First-principles data

Within DFT (r2SCAN), OsLuBa₂O₆ in Fm3̄m, no. 225 is found to have a CBM effective mass of 0.75 mₑ. Rh₆Mn₅Si in Immm, no. 71 was studied in DFT (r2SCAN), where its zz component of the Si electric-field-gradient tensor in its principal axis system equals 0.24 ×10²¹ V/m² and its quadrupole asymmetry parameter for silicon equals 0.72.